DFT results

Formula  Space group  Case  Theory  Remark  Result
LuNbSe4  P-6m2  -1% biaxial strain in the (0001) plane  r²SCAN+D3(BJ)  -  electronic DOS in a window of about ±0.2 eV centered on the Fermi energy 1.005 states/eV per atom
MoNbW  P3m1, trigonal  -1% equibiaxial strain in (0001)  DFT-PBE  doubtful: the average over energy may be far from the value at the Fermi level itself, and can even change the other way  electronic DOS in a window of about ±0.2 eV centered on the Fermi energy 0.489 states/eV per atom
AlAu3GeLa  P2/m, monoclinic  -  DFT-PBE  -  electronic DOS in a window of about ±0.2 eV centered on the Fermi energy 0.400 states/eV per atom
FeMn2CSn  P4/mmm  -  revTPSS  -  electronic DOS in a window of about ±0.2 eV centered on the Fermi energy 0.807 states/eV per atom; spin polarisation near the Fermi level -0.25 %; maximum local spin moment 1.312 Bohr magnetons
GePd2Pt2Si  P-6m2, hexagonal  -  BLYP  -  electronic DOS in a window of about ±0.2 eV centered on the Fermi energy 0.556 states/eV per atom
Ag2Ba2BiP  P-6m2, hexagonal  -0.75% equibiaxial strain in (11-20)  DFT-PBE  doubtful  electronic DOS in a window of about ±0.2 eV centered on the Fermi energy 0.073 states/eV per atom
ClCuINa  P4/mmm, tetragonal  -  DFT-PBE  -  electronic DOS in a window of about ±0.2 eV centered on the Fermi energy 0.082 states/eV per atom
CdSe  Cmcm, orthorhombic  -  DFT (LDA)  doubtful  electronic DOS in a window of about ±0.2 eV centered on the Fermi energy 0.100 states/eV per atom
CHfNTi  R3m, rhombohedral  -  DFT-PBEsol  -  electronic DOS in a window of about ±0.2 eV centered on the Fermi energy 0.296 states/eV per atom; Fermi velocity averaged over the Fermi surface 6.667 10⁵ m/s; ħω_p (directional average) 6.151 eV; bare in-plane plasma frequency ω_p,ab 6.104 eV; bare c-axis plasma frequency ω_p,c 6.242 eV; bulk resistivity × MFP, directional mean 9.613 10⁻¹⁶ Ω m²
Ag3In3Sn2  Pmm2  -  DFT (LDA)  -  electronic DOS in a window of about ±0.2 eV centered on the Fermi energy 0.358 states/eV per atom
MoNbW2  P4mm, tetragonal  -  WC  -  electronic DOS in a window of about ±0.2 eV centered on the Fermi energy 0.452 states/eV per atom; Fermi velocity averaged over the Fermi surface 7.388 10⁵ m/s
FeB-type SiTi  -  -1.5% equibiaxial strain in (010)  DFT-PBE  -  electronic DOS in a window of about ±0.2 eV centered on the Fermi energy 0.268 states/eV per atom
MoNbS6V2  R3, rhombohedral  -  DFT-PBEsol  -  electronic DOS in a window of about ±0.2 eV centered on the Fermi energy 0.689 states/eV per atom
Au2InMgSn  P-6m2, hexagonal  -  DFT-PBEsol  -  electronic DOS in a window of about ±0.2 eV centered on the Fermi energy 0.354 states/eV per atom
ZrNb2CN2  I4/mmm  +3% biaxial strain in the (110) plane  DFT-PBE  -  electronic DOS in a window of about ±0.2 eV centered on the Fermi energy 0.430 states/eV per atom
Bi2Pd  I4/mmm, tetragonal  -1.2% equibiaxial strain in (001)  PBE+D3(BJ)  -  electronic DOS in a window of about ±0.2 eV centered on the Fermi energy 0.398 states/eV per atom; Fermi velocity averaged over the Fermi surface 9.131 10⁵ m/s; strain-induced change in total energy 2.199 meV/atom; mean in-plane stress σ_∥ (positive = tensile) -1.133 GPa
BeCo2Ti  Fm-3m, cubic  -  DFT-PBE  doubtful  electronic DOS in a window of about ±0.2 eV centered on the Fermi energy 0.174 states/eV per atom
Cu3Ru  P4/mmm, tetragonal  [110], [001] shear strain component = +1.5%  vdW-DF  -  electronic DOS in a window of about ±0.2 eV centered on the Fermi energy 0.869 states/eV per atom; Fermi velocity averaged over the Fermi surface 3.998 10⁵ m/s; strain-induced change in total energy 0.669 meV/atom; τ_shear 1.087 GPa
Ni2STe  R3m, rhombohedral  under biaxial strain of -3.6% in the (0001) plane, other dimensions fixed  DFT (LDA)  -  electronic DOS in a window of about ±0.2 eV centered on the Fermi energy 0.515 states/eV per atom; Fermi velocity averaged over the Fermi surface 5.989 10⁵ m/s; strain-induced change in total energy 37.02 meV/atom; mean in-plane stress σ_∥ (positive = tensile) -10.70 GPa
CsCl-type AuLi  -  -  WC  -  electronic DOS in a window of about ±0.2 eV centered on the Fermi energy 0.244 states/eV per atom; Fermi velocity averaged over the Fermi surface 10.95 10⁵ m/s
rock-salt NZr  -  -3% equibiaxial strain in (001)  RPBE  -  electronic DOS in a window of about ±0.2 eV centered on the Fermi energy 0.330 states/eV per atom; Fermi velocity averaged over the Fermi surface 10.03 10⁵ m/s; strain-induced change in total energy 43.51 meV/atom; mean in-plane stress σ_∥ (positive = tensile) -20.37 GPa
Ti3VSi3Ge  Pm  +2% biaxial strain in the (010) plane  DFT-PBEsol  -  electronic DOS in a window of about ±0.2 eV centered on the Fermi energy 0.640 states/eV per atom; strain-induced change in total energy 6.193 meV/atom; mean in-plane stress σ_∥ (positive = tensile) 3.491 GPa
As3BiMg6  R-3m, rhombohedral  +1.5% equibiaxial strain in (0001)  rSCAN  -  electronic DOS in a window of about ±0.2 eV centered on the Fermi energy 0.138 states/eV per atom
Ag  R-3m, rhombohedral  at a pressure of 4 GPa  DFT (LDA)  -  electronic DOS in a window of about ±0.2 eV centered on the Fermi energy 0.279 states/eV per atom; Fermi velocity averaged over the Fermi surface 12.90 10⁵ m/s
Mg2PdZn  P4/mmm, tetragonal  [001] axis strained uniaxially by +1%  revPBE  -  electronic DOS in a window of about ±0.2 eV centered on the Fermi energy 0.316 states/eV per atom; strain-induced change in total energy 0.359 meV/atom; tension-positive uniaxial stress 0.611 GPa
Pd  -  -  DFT-PBEsol  -  electronic DOS in a window of about ±0.2 eV centered on the Fermi energy 2.244 states/eV per atom; Fermi velocity averaged over the Fermi surface 2.781 10⁵ m/s
WTiO4  I-4m2  at 10 GPa  optB88-vdW  -  electronic DOS in a window of about ±0.2 eV centered on the Fermi energy 0.260 states/eV per atom
Al4Ba  I4/mmm, tetragonal  +4.5% equibiaxial strain in (001)  DFT-PBEsol  -  electronic DOS in a window of about ±0.2 eV centered on the Fermi energy 0.351 states/eV per atom; strain-induced change in total energy 22.77 meV/atom; mean in-plane stress σ_∥ (positive = tensile) 3.089 GPa
In2Al2NAs3  Pm  -1.2% uniaxial strain along [100]  WC  -  electronic DOS in a window of about ±0.2 eV centered on the Fermi energy 0.083 states/eV per atom; strain-induced change in total energy 0.497 meV/atom; tension-positive uniaxial stress -0.633 GPa
MnFe7  Cmmm  +1% biaxial strain in the (010) plane, other dimensions held  WC  -  electronic DOS in a window of about ±0.2 eV centered on the Fermi energy 0.958 states/eV per atom; spin polarisation near the Fermi level 45.34 %; maximum local spin moment 2.235 Bohr magnetons
C3Ge2Si5  Imm2, orthorhombic  at a pressure of 3 GPa  DFT (r2SCAN)  -  electronic DOS in a window of about ±0.2 eV centered on the Fermi energy 0.159 states/eV per atom
CuO4Sn3  P4mm, tetragonal  -  DFT (LDA)  -  electronic DOS in a window of about ±0.2 eV centered on the Fermi energy 0.221 states/eV per atom